DFT results

ordered Si0.5Ge0.5 [Ama2] (+2% uniaxial strain along [010], other dimensions held) was studied in DFT (PBEsol), where its mean nearest-neighbor separation equals 2.397 Å, its min. Si–1NN distance equals 2.382 Å and its maximum first-shell Si–neighbour separation r_max equals 2.443 Å.
Within rev-vdW-DF2, WTiMo2Te8 (tungsten titanium molybdenum telluride) [Pmm2] (+1.5% uniaxial strain along [100], other dimensions held) is found to have a mean nearest-neighbor separation of 2.744 Å, a min. Ti–1NN distance of 2.754 Å and a maximum first-shell Ti–neighbour separation r_max of 2.799 Å.
Within DFT (PBE), AuAlO2 (gold aluminum oxide) [P63/mmc] (on the lattice of AuGaO2) is found to have a mean nearest-neighbor separation of 2.041 Å and a ⟨dNN⟩ (Al site, 6-fold coordination) of 1.999 Å.
Cu2ScAlO4 (copper scandium aluminum oxide) [P-1] (on the lattice of Cu2InAlO4) was studied in DFT (PBE), where its mean nearest-neighbor separation equals 1.925 Å and its ⟨dNN⟩ (Sc site, 6-fold coordination) equals 2.144 Å.
Within DFT (PBEsol), ordered Sn0.5Si0.5O2 [Cmmm] (+1.6% uniaxial strain along [100], other dimensions held) is found to have a mean nearest-neighbor separation of 1.855 Å, a min. Si–1NN distance of 1.789 Å and a maximum first-shell Si–neighbour separation r_max of 1.865 Å.
Within DFT (PBEsol), intermetallic ZrRh3 [Pm-3m] (on the lattice of VRh3) is found to have a mean nearest-neighbor separation of 2.655 Å and a ⟨dNN⟩ (Zr site, 12-fold coordination) of 2.655 Å.
ZnSnN2 (zinc tin nitride) [P-6m2] (on the lattice of ZnGeN2) was studied in PBE+D3(BJ), where its mean nearest-neighbor separation equals 1.877 Å and its ⟨dNN⟩ (Sn site, 3-fold coordination) equals 1.877 Å.
GePS3 [Pc] (on the lattice of SnPS3) was studied in r2SCAN+rVV10, where its mean nearest-neighbor separation equals 2.114 Å and its average distance from the Ge site to its first coordination shell equals 2.584 Å.
Within r2SCAN meta-GGA, LiAc4HgGe2 (lithium actinium mercury germanide) [R-3m] (+3% uniaxial strain along [0001], other dimensions held) is found to have a mean nearest-neighbor separation of 3.379 Å, a min. Ac–1NN distance of 3.337 Å and a maximum first-shell Ac–neighbour separation r_max of 3.991 Å.
SnHfSiO6 [P2] (on the lattice of SnGeSiO6) was studied in DFT (PBE), where its mean nearest-neighbor separation equals 1.734 Å and its ⟨dNN⟩ (Hf site, 4-fold coordination) equals 1.896 Å.
BaNa2S2 (barium sodium sulfide) [P-3m1] (on the lattice of BaAg2S2) was studied in DFT (PBEsol), where its mean nearest-neighbor separation equals 2.733 Å and its ⟨dNN⟩ (Na site, 4-fold coordination) equals 2.664 Å.
Rb4VS4 [P-43m] (+2% biaxial strain in the (110) plane, other dimensions held) was studied in DFT (PBE), where its mean nearest-neighbor separation equals 2.739 Å, its min. V–1NN distance equals 2.253 Å and its maximum first-shell V–neighbour separation r_max equals 2.253 Å.